First-principles data

With DFT-r2SCAN, we obtain for Cu6NaCsS4 (space group #8) a V/N of 18.4 Å^3/atom.